Calculated properties

InS (Pnnm) by DFT-LDA (remark: doubtful: it relaxed to a cell whose proportions differ from the given one's by over 8%) => onset of strong absorption (10 per μm) 1.783 eV, reflectance at 589 nm 36.98 %, refractive index at 589 nm 4.011, extinction coefficient at 589 nm 0.588, refractive index at 193 nm 1.823, extinction coefficient at 193 nm 2.178
ordered In0.75Al0.25P0.75As0.25 (Cm, monoclinic), (010) biaxial strain, ε = +1.2% by DFT (PBEsol) => hole mass (harmonic mean over directions) 0.147 m_e, energy relative to the unstrained cell 2.925 meV/atom, mean in-plane stress, positive in tension 1.572 GPa
CoNi3Al4 (Pmmm, orthorhombic) by MACE-MPA-0 (machine-learned potential) => volume 12 Å³/atom
K4CuCl5 (R3m) by hybrid DFT (HSE06) => computed band gap 3.2 eV
Co2AgCu3 (P4/mmm, tetragonal), fixed Pt2AgCu3 cell by DFT (r2SCAN) => bulk modulus 85 GPa
ordered In0.75Ga0.25Se0.75S0.25 (R3m, rhombohedral), [11-20]–[0001] shear strain: +3.6% by vdW-DF2 => computed smallest direct gap 0.331 eV
HfTa2S2Se4 (P3m1, trigonal), (0001) biaxial strain, ε = +1.5% by HSE06+D3(BJ) => density of states within about 0.2 eV of the Fermi level 0.397 states/eV per atom
barium bismuth oxide (Pm-3m, cubic) by DFT (PBEsol) => density of states within about 0.2 eV of the Fermi level 0.162 states/eV per atom